hydroxylated (-111) face of monoclinic-phase HfO2 bearing 2.3 terminal and 2.3 bridging OH groups per square nanometer, N atom (in C6H17HfN3; bonded to 2 C and Hf, and to Hf of the surface; N-C 1.38 to 1.47 Å, N-Hf 2.25 Å, N-surface Hf 2.39 Å) of the adsorbed product of the step O-Hf(NMe2)3* + O → O-Hf(NMe2)2(NMeCH2)* + OH (earlier: Hf(NMe2)4 binds at O-H and loses NMe2 as HNMe2), coverage 0.76 per nm² by PBEsol ΔSCF on r2SCAN+rVV10 geometries (remark: its lab check passed, but had no case like this; the product may have lower forms) -> N 1s BE (vs. E_vac of the adsorbate-free surface, one-point calibration to experiment) 403.77 eV
amorphous In-Ga-Zn oxide (In:Ga:Zn = 2:1:2), O atom (neighbours Ga at 1.97 Å (which has 5 O), In at 2.13 Å (7 O), In at 2.17 Å (5 O), Zn at 2.40 Å (5 O)), defect-free, quenched sample 5, 1 eV broadening, energy scale calibrated to ZnO's measured peak by r2SCAN with half a core hole (remark: not checked against measurements; a learned potential made the glass) -> O K-edge σ_abs at peak 1 of 2 1.10 Mb, peak absorption cross section at the oxygen K edge (2nd peak out of 2) 1.36 Mb